Computed values

hafnium palladium telluride Hf$_{2}$Pd$_{9}$Te (P4/mmm, tetragonal) / r²SCAN / electric field gradient V$_{zz}$ at Hf: -0.52 ×10²¹ V/m² / electric field gradient asymmetry η at the hafnium nucleus: 0.00 / magnitude of C$_{Q}$(Hf): 42.6 MHz / highest pure quadrupole resonance frequency of hafnium: 9.14 MHz
Rh(O$_{2}$)F$_{4}$ (P$\bar{1}$, triclinic) / r2SCAN+rVV10 shifted to the HSE06 gap / index of refraction at 589 nm for light polarized 30° from the c-axis: 0.84 / principal refractive index at 589 nm (37° from a): 1.57 / index of refraction at 589 nm along a principal axis tilted 32° from b: 1.79